{"compound": "CaLaS2", "space_group": "P4/mmm", "method": "r²SCAN", "Ca 3d PDOS at EF (states/eV/Ca atom)": 0.26, "La 5d PDOS at EF (states/eV/La atom)": 0.69, "La 4f PDOS at EF (states/eV/La atom)": 0.14, "S 3p PDOS at EF (states/eV/S atom)": 0.035}